First-principles data

LDA predicts that Pb substituting for Al (site 2 of 6) in AgCu3Al6 in P3m1 (1 in 18) has a density of states within about 0.4 eV of the Fermi level of 0.308 states/eV per atom. PBEsol predicts that neutral palladium on the hafnium site in PdFe4Hf in F-43m, cubic (24 atoms per supercell) has a density of states within about 0.4 eV of the Fermi level of 0.991 states/eV per atom, a spin polarisation near the Fermi level of -18.19 %, a net spin moment of the cell of 31.81 μB and a largest spin moment on one atom of 2.036 μB. PBEsol gives a neutral missing platinum atom (next to 6 Al, 2 Mo, 2 Nb and 2 Pt) in Al4Pt2MoNb in Pmm2, orthorhombic (32 atoms per supercell) a density of states within about 0.4 eV of the Fermi level of 0.587 states/eV per atom. r2SCAN predicts that barium on the strontium site in IrSr3LiO6 in R-3c, rhombohedral (1 in every 12 substituted) (remark: doubtful: the cells may differ in a second way, such as a distortion that only some of them made, so their differences needn't come from the stated change) has a density of states within about 0.4 eV of the Fermi level of 0.245 states/eV per atom and a spin polarisation near the Fermi level of -83.22 %. BEEF-vdW predicts that a neutral Hf vacancy in Mg3HfPd4 in P4/mmm (32-atom cell) has a density of states within about 0.4 eV of the Fermi level of 0.469 states/eV per atom. HSE06 predicts that neutral yttrium on the scandium site in Sc2Y2Ge2N in I4/mmm, tetragonal (35 atoms per supercell) has a density of states within about 0.4 eV of the Fermi level of 0.503 states/eV per atom. HSE06 gives TaWMo2N4 in C2 a density of states within about 0.4 eV of the Fermi level of 0.424 states/eV per atom. HSE12 predicts that cadmium on the indium site (site 2 of 3) in In5Ag2 in I4/mmm, tetragonal (1 in every 25 substituted) has a density of states within about 0.4 eV of the Fermi level of 0.342 states/eV per atom. r2SCAN gives TaZrSr2O6 in P-1, triclinic a density of states within about 0.4 eV of the Fermi level of 0.222 states/eV per atom. r2SCAN predicts that Y5Si3 in I4/mcm, tetragonal has a density of states within about 0.4 eV of the Fermi level of 0.998 states/eV per atom. optB88-vdW gives bismuth on the sulfur site (site 1 of 2) in tantalum disulphide (TaS2) in R-3m, rhombohedral (1 in every 16 substituted) a density of states within about 0.4 eV of the Fermi level of 0.490 states/eV per atom. r2SCAN gives a substitutional platinum dopant in A7 elemental antimony (1 in every 32 substituted) a density of states within about 0.4 eV of the Fermi level of 0.299 states/eV per atom. HSE06 gives zirconium on the hafnium site in CuHf4Si in P4/mcc, tetragonal (1 in every 16 substituted) a density of states within about 0.4 eV of the Fermi level of 0.735 states/eV per atom. PBEsol predicts that a neutral Ti-on-Al antisite in Ti2AlO in P63/mmc (32-atom cell) has a density of states within about 0.4 eV of the Fermi level of 0.560 states/eV per atom. r2SCAN+D3(BJ) gives neutral selenium on the sulfur site (site 2 of 3) in MoTaS3Se in R3m, rhombohedral (24 atoms per supercell) (remark: doubtful: the cells may differ in a second way, such as a distortion that only some of them made, so their differences needn't come from the stated change) a density of states within about 0.4 eV of the Fermi level of 0.325 states/eV per atom. optB88-vdW predicts that Ir7Ta in Fm-3m, cubic has a density of states within about 0.4 eV of the Fermi level of 0.741 states/eV per atom.